At the r2SCAN+D3(BJ)-ATM level, an In3 S2 Se2(010) slab [C2/m] (film 9.6 angstroms in thickness) shows a work function of 4.67 eV. According to DFT-HSE06, a Ge1 Mn2(10-10) slab [P63/mmc] (film 7.1 angstroms in thickness) (remark: doubtful) has a work function of 3.91 eV. At the DFT-PBEsol level, a Co3 Mn4 Rh1(100) slab [I4/mmm] (film 8.1 angstroms in thickness) shows a work function of 4.76 eV. According to DFT-PBEsol, a C2 N2 Nb1 Ti3(11-20) slab [R3m] (film 7.6 angstroms in thickness) has a work function of 3.55 eV. According to HSEsol, the (010) surface of Sc2Pd2Ge3 [Cmcm] (8.8 Å film) has a work function of 4.62 eV. According to DFT-HSE06, the (001) surface of Ni5GeAs2 [Immm] (11.2 Å film) has a work function of 5.18 eV. According to optPBE-vdW, the (11-20) surface of Fe2Co3Ni2 [R3m] (3.7 Å film) has a work function of 4.50 eV. At the WC level, a Ge1 In1 N2 Zr4(11-20) slab [P-6m2] (film 8.1 angstroms in thickness) shows a work function of 2.85 eV. At the DFT-r2SCAN level, Nb substituting for Sn (next to 4 S and 2 Te) in a sheet of Sn2S3Te (1 in 12) shows a work function of 5.42 eV. At the DFT-HSE06 level, a Ga4 Rh5 Ti1(110) slab [P4/mmm] (film 8.3 angstroms in thickness) shows a work function of 4.72 eV. At the r2SCAN+rVV10 level, the (100) surface of MgRh2Ni [I-4m2] (3.7 Å film) shows a work function of 4.24 eV. According to DFT-PBEsol, a Hf1 P1 V2(100) slab [Cmcm] (film 6.7 angstroms in thickness) has a work function of 3.69 eV. According to DFT (LDA), a freestanding sheet of Ge1 P1 [R-3m] (number of layers: 4) has a work function of 4.78 eV. At the r2SCAN+SOC level, a P1 Pd6 Sb2(10-10) slab [P-62m] (film 6.0 angstroms in thickness) (remark: doubtful: the k-mesh, or the interpolation on it, may be too coarse) shows a work function of 4.59 eV. At the MGGAC level, the (100) surface of Ti2PtSi2 [P4/mbm] (12.4 Å film) shows a work function of 4.05 eV. In the lab, Fe (Im-3m) shows a work function of 4.4 eV ((001) face, approximate value). At the vdW-DF-C09 level, a Fe(001) slab [Fm-3m] (film 10.2 angstroms in thickness) shows a work function of 4.67 eV.